Computed values

## Pb2HfNbO6 [P4/mmm, no. 123], at 9 GPa
revPBE results
calculated band gap: 0.00 eV